Calculated properties

r2SCAN+U gives FeNaO₈Rh₂ in #13 a volume of 11.4 Å³ per atom.